{"compound": "Rb3ReO4", "space_group": "Imm2", "system": "on the lattice of Cs3ReO4", "method": "PBEsol", "theoretical band gap [eV]": 1.64}
{"compound": "Bi2FeScO6", "space_group": "P4/mmm", "method": "r2SCAN", "theoretical band gap [eV]": 0.00}
{"compound": "Pb4Cu4TeSSe4", "space_group": "P-1", "method": "HSE06", "theoretical band gap [eV]": 0.40}
{"compound": "Ca2PtRhSi2", "space_group": "P21/m", "system": "-1.5% biaxial strain in the (001) plane", "method": "rSCAN", "theoretical band gap [eV]": 0.00}
{"compound": "PbSn2S3", "space_group": "P-3m1", "system": "on the lattice of PbSn2Se3", "method": "r2SCAN", "theoretical band gap [eV]": 0.31}
{"compound": "HfWTi2Si4", "space_group": "Pmm2", "system": "at 3 GPa", "method": "r2SCAN", "theoretical band gap [eV]": 0.00}
{"compound": "CaCuO2", "space_group": "P21/m", "system": "at 4 GPa", "method": "r2SCAN", "theoretical band gap [eV]": 0.00, "experiment": "CaCuO2 (P4/mmm) at ambient pressure: band gap = 1.5 eV"}
{"compound": "Co3Rh5", "space_group": "P4/mmm", "method": "TASK", "theoretical band gap [eV]": 0.00}